- SrPdNiGa5 (Imm2, No. 44), (010) facet, 10.7 Å film: HSE density of states within about 0.2 eV of the Fermi level 0.371 states/eV per atom
- Pd2Cu2Sn (C2/m, No. 12), (001) facet, 13.6 Å film: GGA-PBEsol density of states within about 0.2 eV of the Fermi level 0.418 states/eV per atom
- Zr2SeTe3 (P-3m1), sheet, 3 layers: rVV10 density of states within about 0.2 eV of the Fermi level 0.213 states/eV per atom
- Sc5RhGa4 (P4/mmm, No. 123): WC (remark: doubtful) density of states within about 0.2 eV of the Fermi level 0.463 states/eV per atom
- CrIr2Rh (I4/mmm, No. 139): HSE density of states within about 0.2 eV of the Fermi level 0.777 states/eV per atom, spin polarisation near the Fermi level 0.27 %, largest spin moment on one atom 2.977 μB
- Co8In (I4/mmm, No. 139): r²SCAN density of states within about 0.2 eV of the Fermi level 0.595 states/eV per atom, spin polarisation near the Fermi level -51.35 %, largest spin moment on one atom 1.871 μB
- SrCaAg (C2/m, No. 12), (110) facet, 4.0 Å film: LDA density of states within about 0.2 eV of the Fermi level 0.750 states/eV per atom
- Y3ZnGa2, film, in (110) orientation,, about 10 Å thick, with Al for the outermost Ga: r²SCAN density of states within about 0.2 eV of the Fermi level 0.662 states/eV per atom
- MnRuNiAl (F-43m, No. 216), (110) facet, 8.2 Å film: HSE density of states within about 0.2 eV of the Fermi level 0.350 states/eV per atom, spin polarisation near the Fermi level 1.50 %, largest spin moment on one atom 4.233 μB
- ordered Mg0.5Zn0.5La (P4/mmm, No. 123): r2SCAN+SOC density of states within about 0.2 eV of the Fermi level 0.884 states/eV per atom, mean Fermi velocity 3.162 10⁵ m/s
- Sr2RhGa6, (10-10) film, about 10 Å thick (on the ordered crystal's own axes), with Sn for the outermost Ga: vdW-DF-cx density of states within about 0.2 eV of the Fermi level 0.399 states/eV per atom
- LaYPdCu (F-43m, No. 216): HSE density of states within about 0.2 eV of the Fermi level 0.619 states/eV per atom
- ScIn2Se4 (R-3m, No. 166): r²SCAN density of states within about 0.2 eV of the Fermi level 0.504 states/eV per atom
- TiTaMn (I4mm, No. 107), (110) facet, 10.7 Å film: LDA density of states within about 0.2 eV of the Fermi level 0.846 states/eV per atom
- Ag4CuIn3 (P3m1, No. 156), (11-20) facet, 4.6 Å film: r²SCAN (remark: doubtful) density of states within about 0.2 eV of the Fermi level 0.386 states/eV per atom
- Co4AgAl5 (P4/mmm, No. 123), (110) facet, 4.0 Å film: GGA-PBEsol density of states within about 0.2 eV of the Fermi level 1.328 states/eV per atom
- La3Au2As4 (C2/m, No. 12), (110) facet, 7.9 Å film: r²SCAN density of states within about 0.2 eV of the Fermi level 0.365 states/eV per atom
- Mo2GaC (R3m, No. 160), (11-20) facet, 9.0 Å film: HSE12 density of states within about 0.2 eV of the Fermi level 0.406 states/eV per atom
- Pt4NiAu (P4/mmm, No. 123): GGA-PBEsol density of states within about 0.2 eV of the Fermi level 1.267 states/eV per atom, shear modulus (Hill average) 67.77 GPa, Young's modulus (Hill average) 186.6 GPa, elastic constant C11 384.3 GPa, elastic constant C12 174.6 GPa, elastic constant C13 216.8 GPa
- MgSc2Hf (R-3m, No. 166), (10-10) facet, 3.7 Å film: HSE (remark: doubtful: a label or description may not fit the structure that was computed) density of states within about 0.2 eV of the Fermi level 1.382 states/eV per atom
- CaAg2Ga (R-3m, No. 166), (10-10) facet, 5.2 Å film: r²SCAN (remark: doubtful) density of states within about 0.2 eV of the Fermi level 0.491 states/eV per atom
- V4N2PAs (P-6m2, No. 187): r²SCAN density of states within about 0.2 eV of the Fermi level 0.661 states/eV per atom
- Sc2GaSn3, film, in (001) orientation,, about 8 Å thick (on the ordered crystal's own axes): MVS (remark: doubtful) density of states within about 0.2 eV of the Fermi level 0.668 states/eV per atom
- CoPt2Ni, film, in (100) orientation,, about 9 Å thick ({110} on the underlying tetragonal axes), with Sn for the outermost Pt: GGA-PBEsol density of states within about 0.2 eV of the Fermi level 1.206 states/eV per atom, spin polarisation near the Fermi level -48.63 %, largest spin moment on one atom 1.794 μB
- TiHfTaSe6 (Cm, No. 8): rVV10 density of states within about 0.2 eV of the Fermi level 0.445 states/eV per atom
- In2Sb2Se3Te3 (P1), sheet, 2 layers: TM density of states within about 0.2 eV of the Fermi level 0.268 states/eV per atom
- Ag4Cu3 (I4mm, No. 107): GGA-PBEsol density of states within about 0.2 eV of the Fermi level 0.281 states/eV per atom
- Fe3Ga2 (R-3m, No. 166), (10-11) facet, 4.2 Å film: GGA-PBEsol density of states within about 0.2 eV of the Fermi level 1.098 states/eV per atom, largest spin moment on one atom 2.349 μB
- MoNi8 (I4/mmm, No. 139), (100) facet, 7.4 Å film: HISS density of states within about 0.2 eV of the Fermi level 0.260 states/eV per atom, spin polarisation near the Fermi level -9.12 %, largest spin moment on one atom 0.855 μB
- CoAg3Zn4 (P4/mmm), (110) surface, 6.0 Å film: HSE (remark: doubtful) density of states within about 0.2 eV of the Fermi level 0.303 states/eV per atom
- Hf2Se, (0001) film, about 12 Å thick, with Ti for the outermost Hf: HSE density of states within about 0.2 eV of the Fermi level 0.409 states/eV per atom, spin polarisation near the Fermi level -8.33 %, largest spin moment on one atom 1.780 μB
- FeCo3Pd2 (P3m1, No. 156), (11-20) facet, 5.2 Å film: r²SCAN density of states within about 0.2 eV of the Fermi level 0.710 states/eV per atom, spin polarisation near the Fermi level -52.17 %, largest spin moment on one atom 3.216 μB